Computed values

crystal & symmetry & case & functional & remark & result \\
\hline
NbS$_{2}$ & - & 2D slab & PBE+D3(BJ) & - & energy of formation -1.04 eV/atom \\
Ti2AgCu & P4mm & - & r2SCAN+D3(BJ) & - & density of states within about 0.4 eV of the Fermi level 0.544 states/eV per atom \\
MnCdAsI & P3m1 & - & GGA-PBEsol & - & net moment 1.12 μB/atom \\
Sn$_{2}$SSe & P4/mmm & - & r²SCAN & doubtful: it includes the strain energy of another functional's geometry & energy of formation -0.40 eV/atom \\
Sn$_{2}$SSe$_{3}$ & P3m1 & - & PBE+D3(BJ) & - & mean electron mass 0.28 m_e \\
PbI$_{2}$ & - & 2D slab, double layer, interlayer rotation 180°, I over a subsurface I site & MACE-MPA-0+D3(BJ) (machine-learned potential) & - & binding energy of the two layers 0.184 J/m² \\
WMoSe$_{4}$ & P-6m2 & - & r2SCAN+rVV10 & - & shear modulus (Hill average) 36.40 GPa; Young's modulus (Hill average) 88.17 GPa; elastic constant C11 194.2 GPa; elastic constant C12 44.37 GPa; elastic constant C13 11.11 GPa; elastic constant C33 47.72 GPa \\
Co$_{2}$GeSi & Pmn2$_{1}$ & - & GGA-PBEsol & - & density of states within about 0.4 eV of the Fermi level 0.618 states/eV per atom; spin polarisation near the Fermi level -16.12 %; largest spin moment on one atom 0.282 μB \\
WSeTe & - & 2D slab, two monolayers stacked with a 180° twist, selenium over hollow sites & HSE & - & calculated band gap 1.30 eV \\
WTeO$_{6}$ & R32 & superlattice with 2/2 periodicity & r2SCANh & - & calculated band gap 2.98 eV \\
CdCl2 & - & sheet, two layers, parallel, Cl over Cd & HSE03 & - & ionization energy 8.77 eV \\
WS$_{2}$ & - & 2D slab, bilayer, 0° twist, S atop S & PBE+D3(BJ) & - & binding energy of the two layers 0.355 J/m² \\
SnS$_{2}$ & - & 2D slab, two stacked monolayers, same orientation, sulfur above deeper-lying sulfur & MS2 & - & calculated band gap 1.92 eV \\
Al$_{4}$P$_{2}$AsSb & I-4 & - & RPBE+D3 & - & hole mass (harmonic mean over directions) 0.361 m_e \\
bcc Cr & - & - & DFT-LDA & - & density of states within about 0.4 eV of the Fermi level 0.718 states/eV per atom; Drude plasma energy (mean over directions) 7.636 eV; resistivity times mean free path, ρλ (mean over directions) 5.501 10⁻¹⁶ Ω m² \\
MoS$_{2}$ & - & 2D slab & PET-MAD-S 1.6+D3(BJ) (machine-learned potential) & - & energy of formation -0.99 eV/atom \\